Calculated properties

Formula	Space group	System	Functional	Result
rhombohedral Ge₅Si₉	No. 160	Sn atom occupying a Ge lattice site (site 4 of 5), 1 in 15	DFT-PBEsol	cell length a 3.912 Å; lattice parameter c 67.07 Å; avg. dopant–NN distance (4 neighbors) 2.548 Å; relative variation of the volume per atom 1.143 %
hexagonal MoSiC₂	No. 186	P atom occupying a C lattice site (next to 3 Mo and 1 Si), 1 in 16	DFT-r2SCAN	cell length a 3.131 Å; lattice parameter c 11.27 Å; avg. dopant–NN distance (4 neighbors) 2.372 Å; relative variation of the volume per atom 2.800 %
orthorhombic Cs₂SnBr₃I₃	No. 42	Se atom occupying a Br lattice site (site 2 of 2), 1 in 12	DFT-PBE	cell length a 11.56 Å; cell length b 11.92 Å; lattice parameter c 11.68 Å; avg. dopant–NN distance 2.563 Å; relative variation of the volume per atom 0.572 %
rhombohedral Co₃Ni₂Si₁₀	No. 166	-	DFT-r2SCAN	cell length a 3.765 Å; lattice parameter c 46.32 Å